| Compound | Case | Method | Remark | Result |
|---|---|---|---|---|
| elementary step CH2CHC(O)CHCC* + * → CHCHC(O)CHCC* + H* on Rh(211) | - | harmonic transition-state theory on rev-vdW-DF2 | this method missed its lab check on barriers | log10 of the forward rate constant in s⁻¹ (200 °C) 8.9; log10 of the forward rate constant in s⁻¹ (300 °C) 9.6; log10 of the forward rate constant in s⁻¹ (400 °C) 10.2; log10 of the backward rate constant in s⁻¹ (300 °C, per site at unit coverages) 9.4 |
| elementary step MoO(C6H6)* + * → Mo(C6H6)* + O* on Mo(110) | - | harmonic transition-state theory on optB88-vdW//rev-vdW-DF2 | the same calculation in rev-vdW-DF2 missed its lab check on barriers; the saddle has no imaginary mode on a rigid slab; the barrier may be too low, as DFT didn't follow the whole path | log10 of the forward rate constant in s⁻¹ (200 °C) 4.0; log10 of the forward rate constant in s⁻¹ (300 °C) 5.5; log10 of the forward rate constant in s⁻¹ (400 °C) 6.6; log10 of the backward rate constant in s⁻¹ (300 °C, per site at unit coverages) 3.7 |
| the reaction Ru(C6H6)(chd)* → Ru(cyclo[CH2CHCHCHCHCH])(C6H6)* + H* on Al-terminated RuAl(100) | chd: 1,3-cyclohexadiene | harmonic transition-state theory on r²SCAN+rVV10//rev-vdW-DF2 | the same calculation in rev-vdW-DF2 missed its lab check on barriers; the barrier may be too low, as DFT didn't follow the whole path | log10 of the forward rate constant in s⁻¹ (200 °C) 2.9; log10 of the forward rate constant in s⁻¹ (300 °C) 4.5; log10 of the forward rate constant in s⁻¹ (400 °C) 5.5; log10 of the backward rate constant in s⁻¹ (300 °C, per site at unit coverages) -3.3; log10 of the reaction probability per collision from the gas (300 °C) -7.3 |
| the reaction SiI2N(C(CH3)(NCH3))(CH3)* → Me-amd* + SiI2* on Si-terminated CoSi2(111) | Me-amd: N,N'-dimethylacetamidinate | harmonic transition-state theory on optB88-vdW//rev-vdW-DF2 | the same calculation in rev-vdW-DF2 missed its lab check on barriers | log10 of the forward rate constant in s⁻¹ (200 °C) 4.9; log10 of the forward rate constant in s⁻¹ (300 °C) 6.2; log10 of the forward rate constant in s⁻¹ (400 °C) 7.1; log10 of the backward rate constant in s⁻¹ (300 °C, per site at unit coverages) 8.1 |
| the reaction Ru(cymene)(chd)* → Ru(cyclo[C(CH(CH3)2)CHCHC(CH2)CHCH])(chd)* + H* on Ru(0001) | chd: 1,3-cyclohexadiene, cymene: p-cymene | harmonic transition-state theory on optB88-vdW//rev-vdW-DF2 | the same calculation in rev-vdW-DF2 missed its lab check on barriers | log10 of the forward rate constant in s⁻¹ (200 °C) 9.7; log10 of the forward rate constant in s⁻¹ (300 °C) 10.3; log10 of the forward rate constant in s⁻¹ (400 °C) 10.7; log10 of the backward rate constant in s⁻¹ (300 °C, per site at unit coverages) -13.3; log10 of the reaction probability per collision from the gas (300 °C) 0.0 |
| surface dissociation step CH3CH(CH)CH3* + * → CH3CH(C)CH3* + H* on Al/Ni-terminated NiAl(110) | - | harmonic transition-state theory on optB88-vdW//rev-vdW-DF2 | the same calculation in rev-vdW-DF2 missed its lab check on barriers | log10 of the forward rate constant in s⁻¹ (200 °C) 10.1; log10 of the forward rate constant in s⁻¹ (300 °C) 10.7; log10 of the forward rate constant in s⁻¹ (400 °C) 11.1; log10 of the backward rate constant in s⁻¹ (300 °C, per site at unit coverages) 7.4 |
| elementary step CH3CH2CHC* + * → CH3CHCHC* + H* on Ir(211) | - | harmonic transition-state theory on RPBE//rev-vdW-DF2 | - | log10 of the forward rate constant in s⁻¹ (200 °C) 6.9; log10 of the forward rate constant in s⁻¹ (300 °C) 8.0; log10 of the forward rate constant in s⁻¹ (400 °C) 8.7; log10 of the backward rate constant in s⁻¹ (300 °C, per site at unit coverages) 4.8 |
| reaction cyclo[CCHCHCHCH]* → CHCHCHCHC* on Ru/Si-terminated CsCl-type RuSi(110) | - | harmonic transition-state theory on RPBE//rev-vdW-DF2 | - | log10 of the forward rate constant in s⁻¹ (200 °C) -1.2; log10 of the forward rate constant in s⁻¹ (300 °C) 1.3; log10 of the forward rate constant in s⁻¹ (400 °C) 3.1 |
| reaction Cu(CH3CH(CH2)CH3)* + H* → Cu* + CH3CH(CH3)CH3* on Al-terminated θ-CuAl2(001) | - | harmonic transition-state theory on rev-vdW-DF2 | this method missed its lab check on barriers; a lower minimum lies just before the saddle | log10 of the forward rate constant in s⁻¹ (200 °C, per site at unit coverages) 5.3; log10 of the forward rate constant in s⁻¹ (300 °C, per site at unit coverages) 6.6; log10 of the forward rate constant in s⁻¹ (400 °C, per site at unit coverages) 7.5 |
| cyclo[CH2CH2CH2CH2CH2CH2]* → cyclo[CH2CH2CH2CH2CH2CH]* + H* on Si-terminated tetragonal MoSi2(112) | - | harmonic transition-state theory on rev-vdW-DF2 | this method missed its lab check on barriers | log10 of the forward rate constant in s⁻¹ (200 °C) -0.7; log10 of the forward rate constant in s⁻¹ (300 °C) 1.5; log10 of the forward rate constant in s⁻¹ (400 °C) 3.1; log10 of the backward rate constant in s⁻¹ (300 °C, per site at unit coverages) -4.7; log10 of the reaction probability per collision from the gas (300 °C) -10.1 |
| MoOBr4* → MoOBr3* + Br* on the Si-terminated Mo3Si(110) surface | - | harmonic transition-state theory on optB88-vdW//rev-vdW-DF2 | the same calculation in rev-vdW-DF2 missed its lab check on barriers | log10 of the forward rate constant in s⁻¹ (200 °C) 11.5; log10 of the forward rate constant in s⁻¹ (300 °C) 11.7; log10 of the forward rate constant in s⁻¹ (400 °C) 11.8; log10 of the backward rate constant in s⁻¹ (300 °C, per site at unit coverages) 5.8; log10 of the reaction probability per collision from the gas (300 °C) 0.0 |
| dissociation of I from adsorbed SiI3OC(CH3)(CHC(CH3)(O)), leaving SiI2OC(CH3)(CHC(CH3)(O))* with I* also adsorbed, on the Si-terminated (111) facet of NiSi2 | - | harmonic transition-state theory on r²SCAN+rVV10//rev-vdW-DF2 | the same calculation in rev-vdW-DF2 missed its lab check on barriers; a lower, chelated state may have been missed | log10 of the forward rate constant in s⁻¹ (200 °C) 6.2; log10 of the forward rate constant in s⁻¹ (300 °C) 7.4; log10 of the forward rate constant in s⁻¹ (400 °C) 8.3 |